crystal, space group, case, theory, remark, result
InGaAsSb, "P21/m, no. 11", -, optB86b-vdW, doubtful: it includes the strain energy of another functional's geometry, formation enthalpy 0.03 eV atom⁻¹
Sn3Si6C, Imm2, +3% biaxial strain in the (001) plane, GGA-PBEsol, -, lattice parameter a 4.006 Å; length of lattice vector b 4.031 Å; c lattice constant 27.52 Å; crystal density 4.011 g cm⁻³; average nearest-neighbor distance 2.366 Å; smallest first-neighbour distance of carbon 2.154 Å